Computed values

crystal & space group & system & functional & remark & result & observed \\
\hline
Ti2ZrNi4Si4 & Immm & - & DFT-HSE06 & - & formation energy per atom -0.89 eV per atom & - \\
LiMgH$_3$ & R-3 & - & DFT-r2SCAN & - & formation energy per atom -0.34 eV per atom & - \\
SnSi$_2$ & P2/m & neutral $\mathrm{V_{Si}}$ defect (site 4 of 4), 24-atom supercell, Si-rich conditions & DFT (LDA) & doubtful: it includes the strain energy of another functional's geometry & formation energy 1.38 eV & - \\
CoNi3Ag2Al6 & I4mm & - & HISS & - & calculated band-gap energy 0.00 eV & - \\
LaPt$_4$Ni & P6/mmm & - & LAK & - & DOS near E$_F$ (about ±0.4 eV) 0.697 states/eV per atom & - \\
TbInS2 & C2/m & - & DFT-PBEsol & - & DOS near E$_F$ (about ±0.4 eV) 1.388 states/eV per atom; spin polarization near E$_F$ -97.96 %; max. atomic spin moment m$_s$ 5.759 Bohr magnetons & - \\
Pb$_4$Cd$_3$SeTe$_6$ & P-1 & neutral $\mathrm{Te_{Pb}}$ defect (next to 1 Se and 5 Te), supercell of 28 atoms & DFT-HSE06 & - & calculated widest gap in the density of states around E$_F$ 0.623 eV; calculated HOMO-LUMO gap 0.623 eV & - \\
CuGa$_2$AsTe$_2$ & - & thin film exposing the (100) face, ca. 10 Å thick, in the ordered crystal's own setting, outermost As sites occupied by Sb & DFT-PBEsol & - & ⟨d$_{NN}$⟩ 2.505 Å; geometric thickness (center to center of the outermost atoms) 9.019 Å; d$_{NN}$ between a substituted site and the rest of the film 2.577 Å & - \\
2H-tin disulfide & P-3m1 & $\mathrm{Ge_{Sn}}$ defect, on 1 of 9 sublattice sites & r2SCAN+rVV10 & - & calculated widest gap in the density of states around E$_F$ 1.627 eV; calculated HOMO-LUMO gap 1.627 eV & SnS2 (P-3m1): band gap 2.28 eV (single crystal, p-type, halogen-free vapor transport, 5% excess sulfur) \\
WPt$_3$ & P6$_3$/mmc & - & DFT-r2SCAN & - & DOS near E$_F$ (about ±0.4 eV) 0.572 states/eV per atom & - \\
(001) Cs$_2$Po$_5$ surface & C2/m & film 15.9 angstroms in thickness & HSEsol & - & ionization energy 3.52 eV & - \\
Pd$_2$AgB & R3m & - & DFT-r2SCAN & - & DOS near E$_F$ (about ±0.4 eV) 0.222 states/eV per atom & - \\
ScZrInGa & P4mm & - & DFT-PBEsol & - & volume per atom 19.7 Å³/atom & - \\
ordered Hf$_2$NiAs$_{0.75}$P$_{0.25}$ & Cm & - & OFR2 & doubtful: it includes the strain energy of another functional's geometry & formation energy per atom -0.88 eV per atom & - \\
AgNCO & P2$_1$/m & $\mathrm{Sb_{Ag}}$ defect, on 1 of 8 sublattice sites & CAM-B3LYP & - & calculated HOMO-LUMO gap 3.959 eV; total spin moment per cell 2 Bohr magnetons; max. atomic spin moment m$_s$ 0.539 Bohr magnetons & - \\
(100) Sn$_4$PSe$_3$ surface & I4/mmm & film 8.7 angstroms in thickness & DFT-r2SCAN & - & calculated band-gap energy 0.00 eV & - \\